PrNiGe2 (space group Cmcm) was studied in r2SCAN, where its stiffness matrix element C11 equals 154 GPa, its stiffness matrix element C12 equals 73.1 GPa, its stiffness matrix element C13 equals 64.6 GPa, its stiffness matrix element C22 equals 175 GPa, its stiffness matrix element C23 equals 84.5 GPa and its stiffness matrix element C33 equals 171 GPa. Ti3Si (space group Cmcm) was studied in r2SCAN, where its stiffness matrix element C44 equals 78.4 GPa, its stiffness matrix element C55 equals 85.3 GPa and its stiffness matrix element C66 equals 27.0 GPa. C10H20O2 (space group P21) was studied in r²SCAN+rVV10, where its stiffness matrix element C44 equals 6.3 GPa, its stiffness matrix element C55 equals 3.5 GPa, its stiffness matrix element C66 equals 8.1 GPa, its stiffness matrix element C15 equals -0.2 GPa, its stiffness matrix element C25 equals 1.1 GPa and its stiffness matrix element C35 equals 0.9 GPa. Sr3WO6 (space group R-3) was studied in r2SCAN, where its stiffness matrix element C15 equals 7.1 GPa. Within r²SCAN+rVV10, SrS2 (space group C2/c) is found to have a stiffness matrix element C46 of 6.2 GPa. Within r2SCAN, Ir3Te2Se4 (space group C2/m) is found to have a stiffness matrix element C46 of -6.2 GPa. Within r2SCAN, VCa2O4Cl (space group Pbcm) is found to have a stiffness matrix element C11 of 105 GPa, a stiffness matrix element C12 of 39.3 GPa, a stiffness matrix element C13 of 20.1 GPa, a stiffness matrix element C22 of 153 GPa, a stiffness matrix element C23 of 44.1 GPa and a stiffness matrix element C33 of 129 GPa. WNbTe4 (space group Cm) was studied in r²SCAN+rVV10, where its stiffness matrix element C44 equals 39.6 GPa, its stiffness matrix element C55 equals 20.2 GPa, its stiffness matrix element C66 equals 33.0 GPa, its stiffness matrix element C15 equals -1.4 GPa, its stiffness matrix element C25 equals -3.8 GPa and its stiffness matrix element C35 equals -36.6 GPa. Within r²SCAN+rVV10, C12H6N18ORb2 (space group C2/c) is found to have a stiffness matrix element C44 of 9.8 GPa, a stiffness matrix element C55 of 12.3 GPa, a stiffness matrix element C66 of 9.9 GPa, a stiffness matrix element C15 of 9.9 GPa, a stiffness matrix element C25 of 2.7 GPa and a stiffness matrix element C35 of 5.8 GPa. Within r2SCAN, ZnCuHf4 (space group P4/mmm) is found to have a stiffness matrix element C11 of 203 GPa, a stiffness matrix element C12 of 68.9 GPa, a stiffness matrix element C13 of 99.5 GPa, a stiffness matrix element C33 of 165 GPa, a stiffness matrix element C44 of 88.7 GPa and a stiffness matrix element C66 of 52.0 GPa. Al7Cu5Ca (space group Imm2) was studied in r2SCAN, where its stiffness matrix element C44 equals 71.8 GPa, its stiffness matrix element C55 equals 74.6 GPa and its stiffness matrix element C66 equals 76.6 GPa. Sc2InSi2 (space group P4/mbm) was studied in r2SCAN, where its stiffness matrix element C11 equals 157 GPa, its stiffness matrix element C12 equals 72.2 GPa, its stiffness matrix element C13 equals 56.7 GPa, its stiffness matrix element C33 equals 159 GPa, its stiffness matrix element C44 equals 77.8 GPa and its stiffness matrix element C66 equals 58.0 GPa. Within r²SCAN+rVV10, ScGdSb (space group P4/nmm) is found to have a stiffness matrix element C11 of 115 GPa, a stiffness matrix element C12 of 57.5 GPa, a stiffness matrix element C13 of 42.1 GPa, a stiffness matrix element C33 of 142 GPa, a stiffness matrix element C44 of 31.4 GPa and a stiffness matrix element C66 of 61.5 GPa. InBi (space group Immm) was studied in r²SCAN+rVV10, where its stiffness matrix element C11 equals 82.0 GPa, its stiffness matrix element C12 equals 55.7 GPa, its stiffness matrix element C13 equals 13.0 GPa, its stiffness matrix element C22 equals 85.3 GPa, its stiffness matrix element C23 equals 14.9 GPa and its stiffness matrix element C33 equals 127 GPa. WSrN3 (space group C2/m) was studied in r2SCAN, where its stiffness matrix element C11 equals 108 GPa, its stiffness matrix element C12 equals 80.2 GPa, its stiffness matrix element C13 equals 63.0 GPa, its stiffness matrix element C22 equals 229 GPa, its stiffness matrix element C23 equals 100 GPa and its stiffness matrix element C33 equals 179 GPa. Hf2InTe4 (space group P2/m) was studied in r²SCAN+rVV10, where its stiffness matrix element C11 equals 77.6 GPa, its stiffness matrix element C12 equals 14.9 GPa, its stiffness matrix element C13 equals 13.6 GPa, its stiffness matrix element C22 equals 78.3 GPa, its stiffness matrix element C23 equals 13.4 GPa and its stiffness matrix element C33 equals 35.0 GPa. Within r²SCAN+rVV10, Al2AgSe4 (space group I-4) is found to have a stiffness matrix element C16 of -5.1 GPa. Within r2SCAN, InCu2Ba2 (space group Cmmm) is found to have a stiffness matrix element C11 of 52.4 GPa, a stiffness matrix element C12 of 17.8 GPa, a stiffness matrix element C13 of 25.4 GPa, a stiffness matrix element C22 of 30.9 GPa, a stiffness matrix element C23 of 25.0 GPa and a stiffness matrix element C33 of 48.1 GPa. AgPt2La5 (space group I4/mcm) was studied in r2SCAN, where its stiffness matrix element C11 equals 59.2 GPa, its stiffness matrix element C12 equals 50.7 GPa, its stiffness matrix element C13 equals 36.7 GPa, its stiffness matrix element C33 equals 50.1 GPa, its stiffness matrix element C44 equals 8.2 GPa and its stiffness matrix element C66 equals 8.2 GPa. Within r2SCAN, Au5PdCa8 (space group I-4) is found to have a stiffness matrix element C16 of 0.3 GPa. Be2KB3O7 (space group C2/c) was studied in r2SCAN, where its stiffness matrix element C46 equals -3.6 GPa. Within r2SCAN, HfSr3Ge2O9 (space group P-3m1) is found to have a stiffness matrix element C11 of 349 GPa, a stiffness matrix element C12 of 106 GPa, a stiffness matrix element C13 of 100 GPa, a stiffness matrix element C33 of 343 GPa, a stiffness matrix element C44 of 117 GPa and a stiffness matrix element C14 of 9.7 GPa. WO2F (space group Pc) was studied in r²SCAN+U, where its stiffness matrix element C44 equals 44.4 GPa, its stiffness matrix element C55 equals 42.9 GPa, its stiffness matrix element C66 equals 164 GPa, its stiffness matrix element C15 equals 0.8 GPa, its stiffness matrix element C25 equals 0.6 GPa and its stiffness matrix element C35 equals 6.9 GPa. FeCoF4 (space group P21/c) was studied in r²SCAN+U, where its stiffness matrix element C44 equals 52.5 GPa, its stiffness matrix element C55 equals 33.1 GPa, its stiffness matrix element C66 equals 71.2 GPa, its stiffness matrix element C15 equals 16.8 GPa, its stiffness matrix element C25 equals -6.4 GPa and its stiffness matrix element C35 equals 14.4 GPa.